β-Si$_3$N$_4$(0001) bearing 6.0 NH$_2$ groups and 6.0 NH groups per nm², reaction N-SiCl3* + NH3 → N-SiCl2(NH2)* + HCl (co-reactant's ligand exchange; following N-H* + SiCl4 → N-SiCl3* + HCl; the grafted Si is bonded to one NH of the surface), 1.50 nm² cell / ωB97M-V//r2SCAN+rVV10 with a CCSD(T) cluster correction (remark: r2SCAN+rVV10 missed its lab check on barriers) / forward reaction barrier from the adsorbed state 0.65 eV / transition-state energy relative to the separated reactants 0.33 eV / barrier for the back reaction of the adsorbed products 1.04 eV / max(E$_j$ − E$_i$) over all states i and later states j of the reaction path, including the desorbed state 0.96 eV